When the Mg$_{\mathrm{Hf}}$-H$_{\mathrm{i}}$ associate in ferroelectric orthorhombic hafnia (charge -1, C1 symmetry, local vibrational mode: the 2nd highest of 2, a bend or wag of H across its bond to O) is calculated with r²SCAN, the harmonic frequency is 899 cm^-1.
When the band of the C-H stretch of CH3 bonded to N (the 3rd highest in wavenumber of 3 such; one mode per cell) at the reacting site after the step SiMe3(NMe2) → SiMe3* + NMe2* on bare La$_2$O$_3$(0001) in its hexagonal phase (1.2 nm² cell) is calculated with r²SCAN+rVV10 (remark: such values missed their lab check in r2SCAN+rVV10; the product may have lower forms), the harmonic vibrational frequency is 2705 cm^-1, the anharmonic frequency (Morse estimate) is 2558 cm^-1 and the harmonic wavenumber after deuteration (H → D) is 1968 cm^-1.
When the band of the umbrella of CH3 bonded to O (one mode per cell) at the reacting site before the step OMe* → H2C=O* + H* (earlier: OMe is adsorbed alone) on bare ruthenium (0001) substrate (1.0 nm² cell) is calculated with r²SCAN+rVV10 (remark: such values missed their lab check in r2SCAN+rVV10), the harmonic vibrational frequency is 1441 cm^-1 and the harmonic wavenumber after deuteration (H → D) is 1085 cm^-1.
We ran RPBE at r²SCAN's lattice on the B$_{\mathrm{Si}}$-O$_{\mathrm{N}}$ associate in sinoite (disilicon dinitride oxide) (charge 0, C1 symmetry, local vibrational mode: the highest of 2, mainly a stretch of O-B) (remark: its lab check passed, but had no case like this; may lie within the host's longitudinal optical band) and found that its harmonic frequency is 1210 cm^-1.
When the band of the Si-O stretch of OH bonded to Si (mixed with the motion of the slab's own bonds; the higher in wavenumber of 2 such; one mode per cell) at the reacting site after the step O-H* + SiMe3(NMe2) → O-SiMe3* + HNMe2 on (0001) surface of α-quartz SiO$_2$ bearing 9.7 geminal silanols per nm² (1.4 nm² cell) is calculated with r²SCAN+rVV10 (remark: such values missed their lab check in r2SCAN+rVV10; the product may have lower forms), the harmonic vibrational frequency is 1012 cm^-1 and the harmonic wavenumber after deuteration (H → D) is 980 cm^-1.
When the P$_{\mathrm{In}}$-P$_{\mathrm{In}}$ associate in cubic indium phosphide in No. 216 (charge -2, C1 symmetry, local vibrational mode: the 6th highest of 10 found about its light atoms, mostly of atoms other than the defect's P and P, in a phonon gap) is calculated with r²SCAN (remark: its lab check passed, but had no case like this; further local modes may be missing), the harmonic frequency is 273 cm^-1.
We ran HSE06 at r²SCAN's lattice on the Ca$_{\mathrm{Ga}}$-F$_{\mathrm{i}}$ associate in wurtzite gallium nitride in No. 186 (charge -1, C1 symmetry, local vibrational mode: the highest of 9, mostly of atoms other than the defect's F) and found that its harmonic frequency is 854 cm^-1.
We ran PBEsol on the band of the symmetric W-O stretch of O bonded to C and two W (one mode per cell) at the reacting site after the step Ru(dmbd)(CO)3 → Ru(dmbd)(CO)2* + CO* (dmbd = 2,3-dimethylbutadiene) on bare tungsten (110) substrate (1.1 nm² cell) (remark: such values missed their lab check in r2SCAN+rVV10; the product may have lower forms) and found that its harmonic vibrational frequency is 420 cm^-1.
We ran rev-vdW-DF2 on the band of the torsion of CH3 bonded to three Mo (one mode per cell) at the reacting site after the step NMe2* → NMe* + CH3* (earlier: NMe2 is adsorbed alone) on bare molybdenum (110) substrate (1.1 nm² cell) (remark: such values missed their lab check in r2SCAN+rVV10; the product may have lower forms) and found that its harmonic vibrational frequency is 452 cm^-1.
We ran RPBE at r²SCAN's lattice on the F$_{\mathrm{O}}$-H$_{\mathrm{i}}$ associate in cubic yttria in No. 206 (charge 0, C1 symmetry, local vibrational mode: the highest of 3) and found that its harmonic mode frequency ω (80-site supercell, Brillouin zone sampled at one point) is 1217 cm^-1.
We ran PBEsol at r²SCAN's lattice on the B$_{\mathrm{Ge}}$-P$_{\mathrm{Ge}}$ associate in zinc-blende SiGe in No. 216 (an ordered alloy, charge 0, Cs symmetry, local vibrational mode: the 3rd highest of 10) and found that its harmonic mode frequency ω (64-site supercell, Brillouin zone sampled at one point) is 555 cm^-1.
We ran HSE06 at r²SCAN's lattice on Be on Al's site next to O on As's site in zinc-blende AlAs in F-43m (charge 0, C3v symmetry, local vibrational mode: the 2nd highest of 7, 2-fold degenerate) and found that its harmonic mode frequency ω (64-site supercell, Brillouin zone sampled at one point) is 472 cm^-1.
We ran RPBE at r²SCAN's lattice on the Cl$_{\mathrm{O}}$-Si$_{\mathrm{Zr}}$ associate in monoclinic zirconium dioxide in No. 14 (charge -1, at a 3-fold site of O, C1 symmetry, local vibrational mode: the only one, mainly a stretch of O-Si) (remark: its lab check passed, but had no case like this; may lie within the host's longitudinal optical band) and found that its harmonic frequency is 801 cm^-1.
We ran PBEsol on the band of the symmetric N-H stretch of weakly hydrogen-bonded NH2 bonded to Si (one mode per cell) at the reacting site after the step N-H* + Hf(NMe2)4 → N-Hf(NMe2)3* + HNMe2 on β-Si$_3$N$_4$(0001) with surface densities of 6.0 nm⁻² for NH$_2$ and 6.0 nm⁻² for NH (1.5 nm² cell) (remark: such values missed their lab check in r2SCAN+rVV10; the product may have lower forms) and found that its harmonic vibrational frequency is 3394 cm^-1.
We ran r²SCAN+rVV10 on a gain peak (mostly the Si-H stretch of SiH bonded to three Rh) in the infrared difference spectrum (after less before, reacting groups only, field normal to the surface, 20 cm-1 line width) of the step SiH2Cl* → SiH2* + Cl* (earlier: SiH2Cl2 dissociates at its bond to Cl) on bare rhodium (111) substrate (1.0 nm² cell) (remark: such values missed their lab check in r2SCAN+rVV10; the product may have lower forms) and found that its harmonic vibrational frequency is 2160 cm^-1.
We ran HSE06 on the Re$_{\mathrm{Mo}}$-H$_{\mathrm{i}}$ associate in 2H-molybdenum disulphide (2H polytype, at the measured lattice, charge 0, Cs symmetry, local vibrational mode: the 2nd highest of 3, a bend or wag of H across its bond to S) and found that its harmonic frequency is 866 cm^-1.